Simulation summary

La2AlSe5 in Cm, monoclinic was studied in r2SCAN+rVV10, where its magnetization M equals 0.00 Bohr magnetons per atom. Within r2SCAN+rVV10, YCuNiS4 in Cm, monoclinic is found to have a magnetization M of 0.00 Bohr magnetons per atom. Within r2SCAN+rVV10, NbPdS3 in Pmma, orthorhombic (remark: the magnetic order is undecided) is found to have a magnetization M of 0.04 Bohr magnetons per atom. Within r2SCAN, Zn3In2N4 in P3m1 is found to have a magnetization M of 0.00 Bohr magnetons per atom. Within r2SCAN, CrN in F-43m is found to have a magnetization M of 1.06 Bohr magnetons per atom. GdHBr in R3m, rhombohedral was studied in r2SCAN+rVV10, where its magnetization M equals 0.00 Bohr magnetons per atom. Within r2SCAN+U, Tm2CuO4 in I4/mmm, tetragonal (remark: 4f moments left out) is found to have a magnetization M of 0.00 Bohr magnetons per atom. Within r2SCAN+rVV10, CeScCdH7 in P4/nmm, tetragonal (remark: the magnetic order is undecided) is found to have a magnetization M of 0.00 Bohr magnetons per atom. Mg5Se3S2 in Cmc21, orthorhombic was studied in r2SCAN, where its magnetization M equals 0.00 Bohr magnetons per atom. Sr2Y2CP2 in P4/mmm, tetragonal was studied in r2SCAN (remark: the magnetic order is undecided), where its magnetization M equals 0.02 Bohr magnetons per atom. RaAg2Au4 in P-1, triclinic was studied in r2SCAN, where its magnetization M equals 0.00 Bohr magnetons per atom. Sc6Si in C2/m was studied in r2SCAN, where its magnetization M equals 0.00 Bohr magnetons per atom. CoSn in R-3m was studied in r2SCAN (remark: the magnetic order is undecided), where its magnetization M equals 0.78 Bohr magnetons per atom. La2PtO5 in C2/c, monoclinic was studied in r2SCAN, where its magnetization M equals 0.00 Bohr magnetons per atom. Within r2SCAN, Fe2Co in P4/mmm, tetragonal is found to have a magnetization M of 2.45 Bohr magnetons per atom. Au2HfO5 in P1, triclinic was studied in r2SCAN, where its magnetization M equals 0.00 Bohr magnetons per atom.